Within TM, a sheet of Zr3NbSe8 (R-3m) (1 layer) (remark: doubtful: it includes the strain energy of another functional's geometry) is found to have a formation energy of -1.19 eV per atom. Within DFT (r2SCAN), Cs₄Se₂Te₃S (P1) is found to have a formation energy of -0.91 eV per atom. Within PET-MAD-S 1.6 (machine-learned potential), NbW₂Mo₄ (Fmmm) is found to have a formation energy of -0.02 eV per atom. Within DFT (PBEsol), Al₄NP₃ (R3m) is found to have a formation energy of -0.56 eV per atom. Within MACE-MPA-0 (machine-learned potential), Lu₂SnTe (I4̄2d) is found to have a formation energy of -0.42 eV per atom. Within hybrid DFT (HSE06), Ga₃B₄P₇ (I4̄m2) is found to have a formation energy of -0.27 eV per atom. RbK₂Br₃ (P1) was studied in r2SCAN+D4, where its formation energy equals -2.08 eV per atom. Within DFT (PBEsol), RuPd₂Pt₆ (Immm) (remark: doubtful) is found to have a formation energy of 0.02 eV per atom. Y₂CoAl₄Ge₂ (I4/mmm) was studied in r2SCAN+rVV10 (remark: doubtful: it includes the strain energy of another functional's geometry), where its formation energy equals -0.70 eV per atom. Within DFT (LDA), Sr₂Ca₃Zn₂ (C2/m) is found to have a formation energy of -0.05 eV per atom. SnTiNb₂S₈ (C2) was studied in PET-OMAD-S (machine-learned potential) (remark: doubtful: it includes the strain energy of another functional's geometry), where its formation energy equals -0.93 eV per atom. Within DFT (LDA), MgPd2Cu (Fm-3m) (remark: doubtful: it includes the strain energy of another functional's geometry) is found to have a formation energy of -0.47 eV per atom. Within DFT (PBEsol), La₄Y₂Sb₃P (Amm2) is found to have a formation energy of -1.11 eV per atom. Mg4Te3S (Cm) was studied in hybrid DFT (HSE06), where its formation energy equals -1.12 eV per atom. Within SevenNet-0+D3(BJ) (machine-learned potential), a 2D sheet of kermesite (Sb₂OS₂) (1L) (remark: doubtful) is found to have a formation energy of -0.60 eV per atom. Within r2SCAN+SOC, Ti₂Ta₂AlC₃ (P3m1) is found to have a formation energy of -0.85 eV per atom. KLuO₂ (P6₃/mmc) was studied in MACE-MPA-0 (machine-learned potential), where its formation energy equals -2.97 eV per atom. FrKCl₂ (R3̄m) was studied in PET-MAD-S 1.6+D3(BJ) (machine-learned potential), where its formation energy equals -2.22 eV per atom. ordered Hf₀.₅Ti₀.₅Te₂ (P2/m) was studied in HSE06+D3(BJ) (remark: doubtful: it includes the strain energy of another functional's geometry), where its formation energy equals -0.87 eV per atom. Within SevenNet-0 (machine-learned potential), SrSbS₂I (P2₁/m) is found to have a formation energy of -1.13 eV per atom. LaAu4 (I4/mmm) was studied in optB86b-vdW (remark: doubtful: it includes the strain energy of another functional's geometry), where its formation energy equals -0.59 eV per atom. YPo (Fm3̄m) was studied in r2SCAN+D3(BJ)-ATM+SOC (remark: doubtful: it includes the strain energy of another functional's geometry), where its formation energy equals -1.03 eV per atom. Li3Hg2In3SeS7 (P1) was studied in hybrid DFT (HSE06), where its formation energy equals -0.86 eV per atom. Rh₂Si (Pnma) was studied in DFT (LDA) (remark: doubtful: it includes the strain energy of another functional's geometry), where its formation energy equals -0.75 eV per atom.